{"formula": "Ga₃Al₂As₄Sb", "sg": "No. 8", "xc": "HSE06", "calculated bandgap [eV]": 1.52}
{"formula": "TeAsCl", "sg": "No. 186", "case": "+2.4% axial strain in the [1-100] direction", "xc": "HSE06+D3", "calculated direct gap Eg,dir [eV]": 1.756, "energy relative to the unstrained structure [meV per atom]": 3.157, "uniaxial stress σ (positive in tension) [GPa]": 1.622}
{"formula": "In2Al3P4As", "sg": "R3m", "xc": "r²SCAN-L", "formation energy per atom [eV atom⁻¹]": -0.52}
{"formula": "AgAlSSe", "sg": "I212121", "xc": "HSE06", "volume [A^3/atom]": 23.0}